* cubic Cs2NaCrF6 in Fm-3m, cubic: GGA-PBEsol net spin moment 0.30 μB per atom
* orthorhombic RbAuS2 in Cmcm, orthorhombic, (100) surface plane, 5.7 Å slab: GGA-PBEsol E_vac − E_CBM 3.02 eV